Computed values

compound, space group, system, observed, functional, remark, result
VMoSe4, -, sheet, -, GGA-PBE, -, average nearest-neighbor distance ⟨dNN⟩ 2.509 Å; vertical height h between the lowest and highest atoms 3.296 Å; unit cell dimension a 3.311 Å; lattice parameter b 5.778 Å; mean distance between the selenium site and the 3 closest atoms 2.520 Å
Cd3SeTe2, P3m1, "ε_[0001] = -2.4%, uniaxial", -, PET-MAD-S 1.6 (machine-learned potential), -, volume 32.8 A^3/atom
ZrSSe, R3m, -, -, PET-OMat-S (machine-learned potential), -, compression modulus 40 GPa
Bi2SeTe2, R-3m, -, "band gap = 0.29 eV (maximum of Bi2Te3-Bi2Se3 alloy series, near this composition)", r2SCAN+D3(BJ), -, calculated minimum vertical band gap 0.260 eV
PtCo3Ge2Si2, Pm, -, -, LDA, -, volume 12.7 A^3/atom
LaRu2FeO6, R3, -, -, GGA-PBEsol, -, formation energy -1.60 eV/atom
In3Ni, Pm-3m, -, -, r²SCAN, doubtful: it includes the strain energy of another functional's geometry, total energy with respect to the Immm structure 286.1 meV atom⁻¹
TaZr3Si8, C222, -, -, MS2, -, average DOS within approximately ±0.4 eV of the Fermi level 0.242 states/eV per atom